Calculated properties

PBEsol at r2SCAN's lattice run on zinc-blende GaAs [F-43m], vacancy of As next to interstitial H, charge 0, Cs symmetry, local vibrational mode: the 3rd highest of 3, a bend or wag of H across its bond to Ga (remark: the cell may be too small) finished: harmonic frequency calculated in the 64-atom host supercell with one k-point = 469 1/cm
DFT (r2SCAN) run on complex of one oxygen vacancy and 2 hydrogen atoms near the interface of orthorhombic-phase HfO2(100) on amorphous SiO2, 0.7 Å from interface 1, on the orthorhombic HfO2 side (remark: one site in one model; the same calculation in HSE06 missed its lab check) finished: ε(+2/0) − E_VBM (orthorhombic HfO2) = 3.51 eV
LAK on r2SCAN geometries run on amorphous Ga-Zn oxide (Ga:Zn = 5:1), Ga atom (bonded to 4 O; 3.61 Å from the defect) at an O vacancy (charge +2; the missing O was bonded to 2 Ga and 1 Zn; nearest metals Ga at 1.6 Å, Ga at 2.4 Å, Zn at 2.8 Å, Ga at 3.4 Å and Ga at 3.6 Å) (remark: such values missed their lab check; a learned potential made the glass) finished: ⁷¹Ga quadrupolar coupling constant C_Q = -11.2 MHz
CCSD(T)//ωB97X-D3(BJ) run on gas-phase conversion of SiH(OCH3)3 to SiH2(OCH3)2 via protonolysis by H2 with release of CH3OH (remark: the same calculation in ωB97M-V missed its lab check on activation energies) finished: enthalpic barrier at 298 K from infinitely separated reactants along the singlet reaction path = 224.6 kJ mol⁻¹
DD-r2SCAN run on HfZrO4 [Pc, No. 7], N–Y defect pair (N_O–Y_Zr), ordered phase of the alloy, minimum-energy defect configuration at each q (remark: not checked against measurements) finished: transition level ε(+1/0) measured from the VBM = 2.39 eV, ∂(ε(+1/0) − E_VBM)/∂P = -8 meV/GPa, pressure coefficient of EC − ε(+1/0) = 21 meV/GPa
ωB97X-D3(BJ) run on the transition state of the gas-phase ligand exchange Ti(CH3)2CpCl + Al(CH3)3 → Ti(CH3)3Cp + Al(CH3)2Cl, singlet path finished: magnitude of ν_imag = 68 1/cm, sum of Hirshfeld charges on the atoms of the first reactant = 0.23 e
rev-vdW-DF2 run on reaction CHCHCHCHC* → CHCHC* + C2H2* on Si/Ti-terminated C54-TiSi2(131) (axes a < b < c) (remark: this method missed its lab check; the barrier may be too low, as DFT didn't follow the whole path) finished: transition-state energy relative to the adsorbed reactant = 1.23 eV
optB88-vdW on rev-vdW-DF2 geometries run on HfO2(001) (monoclinic), hydroxylated, 7.6 bridging OH·nm⁻², ordered monolayer of the silanetriol C18H40O3Si (O-H* + R-Si(OH)3 → O-Si(OH)2R* + H2O, R = octadecyl), 3.79 molecules per square nanometre, with 1 in the computational cell (remark: this kind of calculation missed its lab check; such changes were mostly too negative; the silanes aren't cross-linked) finished: work function shift ΔΦ on coating (vacuum-level step, excluding band bending) = -0.63 eV